r²SCAN-L gives a neutral lanthanum vacancy (VLa) (site 4 of 5) in MgLa₁₂Al₃ [P4/mmm] (supercell of 32 atoms) a near-Fermi-level density of states (DOS, window half-width ≈ 0.4 eV) of 1.288 states/eV per atom. DFT-r2SCAN gives a neutral scandium vacancy (VSc) in Sc₂Ru₃In [Cmmm] (supercell of 24 atoms) a near-Fermi-level density of states (DOS, window half-width ≈ 0.4 eV) of 0.748 states/eV per atom. DFT-r2SCAN gives gallium incorporated on the chromium sublattice (GaCr) in AlB2-type CrB₂ (site fraction 1/8) a near-Fermi-level density of states (DOS, window half-width ≈ 0.4 eV) of 0.343 states/eV per atom, a spin polarization P close to the Fermi level of 44.74 %, a total spin moment per cell of 14.28 Bohr magnetons and a largest local magnetic moment (spin contribution) of 2.153 Bohr magnetons. DFT-PBEsol predicts that a neutral indium-on-germanium antisite defect (InGe) in Sr₃AuIn₃Ge₂ [P31m] (supercell of 27 atoms) has a near-Fermi-level density of states (DOS, window half-width ≈ 0.4 eV) of 0.334 states/eV per atom. SOGGA11 predicts that HfTe [P6̄m2] has a near-Fermi-level density of states (DOS, window half-width ≈ 0.4 eV) of 0.201 states/eV per atom. DFT-PBEsol predicts that cobalt incorporated on the iron sublattice (CoFe) (next to 8 Fe) in D03-ordered Fe₃Al (site fraction 1/24) has a near-Fermi-level density of states (DOS, window half-width ≈ 0.4 eV) of 0.993 states/eV per atom, a spin polarization P close to the Fermi level of -27.41 %, a total spin moment per cell of 46.02 Bohr magnetons and a largest local magnetic moment (spin contribution) of 2.377 Bohr magnetons. DFT-PBEsol predicts that zinc incorporated on the aluminum sublattice (ZnAl) (11-fold site) in MgPtAl₅ [P4/mmm] (site fraction 1/20) has a near-Fermi-level density of states (DOS, window half-width ≈ 0.4 eV) of 0.342 states/eV per atom. DFT-PBEsol gives Cu substituting for Ag in CaAg2In5 [Immm] (1 in 6) a near-Fermi-level density of states (DOS, window half-width ≈ 0.4 eV) of 0.315 states/eV per atom.